InO in I4/mmm
functional: fully quasi-harmonic phonons in HSE06 (with r²SCAN's k-mesh correction)
mean linear thermal expansion at 300 K in the full quasi-harmonic approximation by HSE06: 7.1 10⁻⁶/K

KCuO in I4/mmm
functional: r²SCAN+U
magnetic moment: 0.0 μB per atom

ZrNb5C4 in C2/m, (11-1) surface
functional: r²SCAN
work function: 3.4 eV

CuInSiSe4 in I-4
functional: r²SCAN
density: 4.91 g/cm³
energy above competing phases: 4 meV/atom
cohesive energy: 3.55 eV/atom